DFT results

When the reaction Ru(tmm)(CO)3 → Ru(tmm)(CO)2* + CO* (Ru(tmm)(CO)3 = tricarbonyl(trimethylenemethane)ruthenium) at a full inhibitor layer of butanal (bound by butanal → C4H7O* + ½ H2; 5.6 per nm²) on clean TiN(100) (A = 1.78 nm², P = 10 Pa) is calculated with transition-state theory on r²SCAN+rVV10 (remark: not checked against measurements; a higher saddle may lie on the way; from a constrained structure, not a true saddle; its electronic state is in doubt; the inhibitors move aside, over an unknown barrier; with estimated vibrations), the Arrhenius parameter Ea for the rate constant from the adsorbed state at 250 °C is 2.51 eV, the log10 A (s⁻¹), reaction from the adsorbed state, 250 °C is 11.3, the log10[k(250 °C)/s⁻¹] for the adsorbed precursor state reacting is -12.8 and the log10(r_fwd / s⁻¹) per site at 250 °C, reverse reaction neglected is -22.4. When the reaction OH* + Hacac → acac* + H2O (Hacac = acetylacetone (enol)) on amorphous Al2O3 with 7.2×10¹⁴ OH/cm² (A = 1.11 nm², P = 10 Pa) is calculated with transition-state theory on rev-vdW-DF2//r²SCAN+rVV10 (remark: this method missed its lab check on sticking probabilities; one patch of a glass that a learned potential made; the slab has a lower form), the Arrhenius parameter Ea for the rate constant from the adsorbed state at 250 °C is 0.63 eV, the log10[k(250 °C)/s⁻¹] for the adsorbed precursor state reacting is 7.0 and the base-10 logarithm of the reactive sticking coefficient, 250 °C is -1.3. We ran transition-state theory on rev-vdW-DF2//r²SCAN+rVV10 on the reaction Mo(NtBu)2(NMe2)2 → Mo(NtBu)2(NMe2)* + NMe2* (Mo(NtBu)2(NMe2)2 = bis(tert-butylimido)bis(dimethylamido)molybdenum) at a full inhibitor layer of (dimethylamino)trimethylsilane (bound by SiMe3(NMe2) → SiC5H14N* + ½ H2; 2.0 per nm²), less one molecule per cell, on pristine W(110) (A = 1.48 nm², P = 10 Pa) (remark: not checked against measurements; an unconfirmed saddle; the inhibitors move aside, over an unknown barrier; with estimated vibrations) and found that its Arrhenius parameter Ea for the rate constant from the adsorbed state at 250 °C is 0.36 eV, its log10[k(250 °C)/s⁻¹] for the adsorbed precursor state reacting is 9.6, its log10 kr (reverse reaction, kr in s⁻¹) at 250 °C is 8.6 and its log10(r_fwd / s⁻¹) per site at 250 °C, reverse reaction neglected is 4.1. When the reaction O-H* + Hf(NO3)4 → O-Hf(NO3)3* + HNO3 on amorphous HfO2 with 6.7×10¹⁴ OH/cm² (A = 1.19 nm², P = 10 Pa) is calculated with transition-state theory on r²SCAN+rVV10 (remark: this method missed its lab check on sticking probabilities; a lower, reacted state exists; one patch of a glass that a learned potential made), the Arrhenius parameter Ea for the rate constant from the adsorbed state at 250 °C is 0.99 eV, the log10 A (s⁻¹), reaction from the adsorbed state, 250 °C is 13.1, the log10[k(250 °C)/s⁻¹] for the adsorbed precursor state reacting is 3.5, the log10 kr (reverse reaction, kr in s⁻¹) at 250 °C is 9.6 and the base-10 logarithm of the reactive sticking coefficient, 250 °C is 0.0. We ran transition-state theory on ωB97M-V//r²SCAN+rVV10 on the reaction [C2H2N3]* + Hf(NMe2)4 → NMe2* + [C2H2N3]Hf(NMe2)3 (Hf(NMe2)4 = tetrakis(dimethylamido)hafnium) at a full inhibitor layer of 1,2,4-triazole (bound by triazole + OH* → C2H2N3* + H2O; 3.4 per nm²) on amorphous SiO2 with 4.1×10¹⁴ OH/cm² (A = 1.45 nm², P = 10 Pa) (remark: not checked against measurements; from a constrained structure, not a true saddle; one patch of a glass that a learned potential made; the slab has a lower form; with estimated vibrations) and found that its Arrhenius parameter Ea for the rate constant from the adsorbed state at 250 °C is 0.78 eV, its log10[k(250 °C)/s⁻¹] for the adsorbed precursor state reacting is 5.6, its log10 kr (reverse reaction, kr in s⁻¹) at 250 °C is -1.2 and its base-10 logarithm of the reactive sticking coefficient, 250 °C is -5.5. When the reaction O-H* + Ru(tmm)(CO)3 → O-Ru(CO)3(tmm·H)* (Ru(tmm)(CO)3 = tricarbonyl(trimethylenemethane)ruthenium) at a full inhibitor layer of bis(dimethylamino)dimethylsilane (bound by SiMe2(NMe2)2 + H* → SiC4H12N* + C2H7N; 3.1 per nm²), less one molecule per cell, on amorphous Ta2O5 with 4.7 OH per nm² (1.27 nm² cell, gas at 10 Pa) is calculated with transition-state theory on r²SCAN+rVV10 (remark: not checked against measurements; from a constrained structure, not a true saddle; one patch of a glass that a learned potential made; the slab has a lower form; with estimated vibrations), the Arrhenius parameter Ea for the rate constant from the adsorbed state at 250 °C is 1.10 eV, the log10 A (s⁻¹), reaction from the adsorbed state, 250 °C is 12.9, the log10[k(250 °C)/s⁻¹] for the adsorbed precursor state reacting is 2.3, the log10 kr (reverse reaction, kr in s⁻¹) at 250 °C is 4.3 and the log10(r_fwd / s⁻¹) per site at 250 °C, reverse reaction neglected is -7.0. When the reaction Hf(NMe2)4 → C8H23HfN4* + H* (by C-H scission; Hf(NMe2)4 = tetrakis(dimethylamido)hafnium) at a full inhibitor layer of trimethoxy(propyl)silane (bound by Si(nPr)(OMe)3 → SiC6H15O3* + ½ H2; 1.9 per nm²), less one molecule per cell, on pristine Ru(0001) (A = 1.57 nm², P = 10 Pa) is calculated with transition-state theory on rev-vdW-DF2//r²SCAN+rVV10 (remark: not checked against measurements; an unconfirmed saddle; with estimated vibrations), the Arrhenius parameter Ea for the rate constant from the adsorbed state at 250 °C is 0.24 eV, the log10[k(250 °C)/s⁻¹] for the adsorbed precursor state reacting is 10.8, the log10 kr (reverse reaction, kr in s⁻¹) at 250 °C is 5.6 and the base-10 logarithm of the reactive sticking coefficient, 250 °C is 0.0. We ran transition-state theory on r²SCAN+rVV10 on the reaction HfCl4 → HfCl3* + Cl* at a full inhibitor layer of benzotriazole (bound by benzotriazole → C6H4N3* + ½ H2; 4.7 per nm²), less one molecule per cell, on pristine Cu(111) (A = 1.48 nm², P = 10 Pa) (remark: not checked against measurements; the inhibitors move aside, over an unknown barrier; with estimated vibrations) and found that its Arrhenius parameter Ea for the rate constant from the adsorbed state at 250 °C is 1.21 eV, its log10 A (s⁻¹), reaction from the adsorbed state, 250 °C is 13.1, its log10[k(250 °C)/s⁻¹] for the adsorbed precursor state reacting is 1.4, its log10 kr (reverse reaction, kr in s⁻¹) at 250 °C is 12.5 and its log10(r_fwd / s⁻¹) per site at 250 °C, reverse reaction neglected is 1.4.